When Ge5 S5 Sn1 Te1 (space group P3m1, #156) (-3.6% equibiaxial strain in (0001), other strain components zero) is calculated with rVV10 (remark: without LO-TO splitting), the top optical phonon is 302 cm⁻¹.